DFT (PBEsol) predicts that Th2Si (I4/mcm) has an E_form of -0.6 eV per atom.
PET-OMAD-S (machine-learned potential) predicts that LiRhIn2 (Fm-3m) has an E_form of -0.4 eV per atom.